DFT results

We ran r2SCAN+rVV10 on the (001) surface of Ba2MnPd3Sb4 (P-4m2) (ending in half a plane of Ba over Pd) and found that its work function is 1.7 eV. We ran r²SCAN on an Y5Pt2Sb(001) slab (#140) (2 Y termination above YPt2) and found that its work function is 3.0 eV. When a V12CoAl3(010) slab (#47) (V termination above V4Al2) is calculated with r²SCAN, the work function is 4.2 eV. When a Hf3BN2(011) slab (#71) (Hf termination above B) is calculated with r²SCAN, the work function is 3.1 eV. When a Hf3Te2(001) slab (#139) (Te termination above Hf) is calculated with r2SCAN+rVV10, the work function is 4.1 eV. When a SmCuSn(0001) slab (#186) (half a plane of Sm termination above Cu) is calculated with r²SCAN, the work function is 2.0 eV. We ran r²SCAN on the (110) surface of La2Ni2Al (C2/c) (ending in half a plane of La over Ni) and found that its work function is 2.2 eV. We ran r²SCAN on the (01-12) surface of Mg5Ta3N8 (R-3m) (ending in Mg3TaN4 over Mg2Ta2N4) and found that its work function is 2.9 eV. We ran r²SCAN on an YRu3B2(0001) slab (#191) (half a plane of YB2 termination above 3 Ru) and found that its work function is 3.5 eV. When the (110) surface of Ba2TiAs3 (Cmcm) (ending in Ba over As) is calculated with r2SCAN+rVV10, the work function is 1.9 eV. When a Heusler Ni2ZrGa(111) slab (Ni termination above Ga) is calculated with r²SCAN, the work function is 4.3 eV. When the (110) surface of Sc5Rh4Si10 (P4/mbm) (ending in ScSi4 over 2 Rh) is calculated with r²SCAN, the work function is 4.3 eV. When a Pt4AlSi3(100) slab (#6) (Si termination above 2 Pt) is calculated with r²SCAN, the work function is 5.0 eV. We ran r²SCAN on a WAl4(021) slab (#8) (Al termination above Al and Al) and found that its work function is 4.3 eV. When a Mo3B2(110) slab (#127) (B termination above Mo2B2) is calculated with r²SCAN, the work function is 5.0 eV. When a ScRuGe2(110) slab (#55) (2 Ge termination above 2 Sc and ScRu2Ge4) is calculated with r²SCAN, the work function is 4.0 eV. We ran r²SCAN on the (110) surface of Sc3ZrO (Cm) (ending in ScZr over ScZr and O) and found that its work function is 3.3 eV. When a spinel CuFeCr4S8(331) slab (Cr (out of 3 Cr) termination above half a plane of S, Cu, half a plane of S and 2 S) is calculated with r²SCAN, the work function is 4.6 eV. We ran r²SCAN on a Mg2AgSn(100) slab (#123) (half a plane of Mg termination above AgSn) and found that its work function is 3.7 eV. We ran r2SCAN+rVV10 on the (101) surface of La2Bi (I4/mmm) (ending in La over La and Bi) and found that its work function is 2.8 eV. When the (001) surface of Ba4AuGa (P4/mmm) (ending in Ba over Au) is calculated with r2SCAN+rVV10, the work function is 2.9 eV. When a Nb2Be17(0001) slab (#166) (Nb2Be6 termination above Be) is calculated with r²SCAN, the work function is 5.0 eV. We ran r²SCAN on a Zr2Al4C5(01-15) slab (#166) (Al termination above 2 C) and found that its work function is 4.2 eV. When a Ta4CN3(221) slab (#221) (CN (out of Ta2CN) termination above Ta2N2) is calculated with r²SCAN, the work function is 4.9 eV.